First-principles data

| Crystal | Space group | Case | Theory | Result |
|---|---|---|---|---|
| Y2ScAl | P4mm | - | r2SCAN meta-GGA | electrons per atom (filled shells, Y 4d) 2.1; band centre from the Fermi level (filled shells, Y 4d) -1.17 eV; electrons per atom (filled shells, Sc 3d) 1.8; band centre from the Fermi level (filled shells, Sc 3d) -1.24 eV; electrons per atom (filled shells, Al 3p) 2.4; band centre from the Fermi level (filled shells, Al 3p) -2.10 eV |
| Sc2ZrIr | Cmcm | 193Ir Mössbauer spectrum | r2SCAN meta-GGA | quadrupole splitting (Ir) 4.88 mm/s; field gradient Vzz (Ir) 31.6 ×10²¹ V/m²; field gradient's asymmetry (Ir) 0.06 |